DFT results

Task: estimate the PBEsol (partly with r2SCAN force constants) + T-matrix result for Fe on Si's site in 4H-SiC (P63mc) (4H polytype, hexagonal (h) Si site, neutral) (remark: not checked against measurements; from a small supercell, whose images affect the defect strongly).
Answer: frequency of resonant phonon scattering 6.5 THz

Task: estimate the PBEsol (partly with r2SCAN force constants) + T-matrix result for the nitrogen interstitial in diamond (carbon) (defect charge of +1) (remark: not checked against measurements; from a small supercell, whose images affect the defect strongly; the force constants are rough).
Answer: frequency of resonant phonon scattering 8.9 THz

Task: estimate the HSE06 (partly with r2SCAN force constants) + T-matrix result for a thallium substitutional in diamond cubic silicon (defect charge of -1) (remark: not checked against measurements).
Answer: frequency of resonant phonon scattering 1.8 THz